Calculated properties

bare Mo(110), C atom (in CH2O; bonded to 2 H and O, and to 2 Mo of the surface) of the adsorbed product of the step OMe* → H2C=O* + H* (earlier: OMe is adsorbed alone), coverage 0.89 per nm² | PBEsol ΔSCF on r²SCAN+rVV10 geometries (remark: not checked against measurements; the product may have lower forms) | core-level C 1s binding-energy shift (relative to C bonded to 3 H and O in gaseous MeOH, after adding the adsorbate-free surface's work function) -2.34 eV
the reaction Si2H6* → 2 SiH3* on Ru(0001) precovered with 11.8 Si per nm², 1.02 nm² cell | r²SCAN+rVV10//rev-vdW-DF2 (remark: the same calculation in rev-vdW-DF2 missed its lab check on clean surfaces' barriers; the surface itself rearranges; the layer rearranges into a lower form than its reference; the layer has a lower arrangement that the search missed; a lower path, on which other bonds change too, may exist) | reverse activation energy relative to the separately adsorbed products 2.63 eV
gaseous WCp(CO)2(NO)⁻, doublet, anion of: dicarbonyl(cyclopentadienyl)(nitrosyl)tungsten | ωB97X-D3(BJ) | angle between the W–Cp centroid vector and the W–N bond 121 deg
Br/Si(100)-(2×1) with Br-Si-Si-Br dimers, etch step (*Si)2(*SiBr)SiBr + HCl(g) → (*Si)2SiBrCl + *SiHBr (HCl breaking the Si-Si dimer bond), 1.18 nm² surface cell | RPBE//r²SCAN+rVV10 (remark: r2SCAN+rVV10 missed its lab check on barriers) | energy barrier from the adsorbed reactants to the transition state 2.71 eV | transition state energy ETS referenced to the free reactants 2.74 eV | back-reaction barrier 1.35 eV | effective activation energy Ea,eff (greatest rise from any state to any later state) 2.74 eV